Simulation summary

[r2SCAN+rVV10] CaLaCo4Ge4 [P4/mmm], (101) surface, 3.7 Å film (remark: doubtful: it includes the strain energy of another functional's geometry): specific surface energy = 1.71 J/m2
[PBEsol] Pd₅Se [C2/m], (100)-oriented surface, 11.5 Å thin film: specific surface energy = 1.34 J/m2